| Crystal | Space group | Method | Result |
|---|---|---|---|
| Zn3V4Sc2C3 | C2/c | r2SCAN | mean Bader charge on scandium atoms 1.62 e; mean Bader charge on vanadium atoms 1.17 e; mean Bader charge on zinc atoms -0.78 e; mean Bader charge on carbon atoms -1.86 e |
| PuLiCl5 | C2/c | r2SCAN+U | mean Bader charge on lithium atoms 0.91 e; mean Bader charge on plutonium atoms 2.31 e; mean Bader charge on chlorine atoms -0.64 e |
| TiVCoAl | F-43m | r2SCAN | mean Bader charge on titanium atoms 1.15 e; mean Bader charge on vanadium atoms 0.12 e; mean Bader charge on cobalt atoms -2.00 e; mean Bader charge on aluminum atoms 0.72 e |
| Mn2VTi | P4/mmm | r2SCAN | mean Bader charge on titanium atoms 1.11 e; mean Bader charge on vanadium atoms 0.59 e; mean Bader charge on manganese atoms -0.85 e |
| Cs8CmO6 | P-1 | r2SCAN+rVV10 | mean Bader charge on cesium atoms 0.73 e; mean net Bader charge per curium atom 2.20 e; mean Bader charge on oxygen atoms -1.34 e |
| V2NpLi3Se6 | P-1 | r2SCAN | mean Bader charge on lithium atoms 0.90 e; mean Bader charge on neptunium atoms 1.84 e; mean Bader charge on vanadium atoms 1.35 e; mean Bader charge on selenium atoms -1.21 e |
| Al9Mg2Ca3 | Immm | r2SCAN | mean Bader charge on calcium atoms 1.32 e; mean Bader charge on magnesium atoms 1.46 e; mean Bader charge on aluminum atoms -0.76 e |
| AlBa4Ge3 | Pmm2 | r2SCAN | mean Bader charge on barium atoms 1.13 e; mean Bader charge on aluminum atoms -0.18 e; mean Bader charge on germanium atoms -1.44 e |
| RbGeVTe3 | P2_1/m | r2SCAN+rVV10 | mean Bader charge on rubidium atoms 0.79 e; mean Bader charge on germanium atoms 0.28 e; mean Bader charge on vanadium atoms 1.18 e; mean Bader charge on tellurium atoms -0.75 e |
| BiBaBSe4 | P2_1/m | r2SCAN+rVV10 | mean Bader charge on barium atoms 1.47 e; mean Bader charge on bismuth atoms 1.21 e; mean Bader charge on boron atoms 0.85 e; mean Bader charge on selenium atoms -0.88 e |
| Pt4TaZr | C2/m | r2SCAN | mean Bader charge on zirconium atoms 1.91 e; mean Bader charge on tantalum atoms 1.81 e; mean Bader charge on platinum atoms -0.93 e |
| MnNaRb2F6 | I4/mmm | r2SCAN+U | mean Bader charge on rubidium atoms 0.91 e; mean Bader charge on sodium atoms 0.91 e; mean Bader charge on manganese atoms 2.03 e; mean Bader charge on fluorine atoms -0.79 e |